Computed values

cubic AlCaMgZn (space group F-43m), 1.5 GPa by DFT (LDA) -> lowest optical phonon at the zone centre (negative if imaginary) 125.0 cm⁻¹
Y3LuB4 (space group Cm), +0.8% biaxial strain in the (001) plane by DFT-r2SCAN -> lowest optical phonon at the zone centre (negative if imaginary) 111.8 cm⁻¹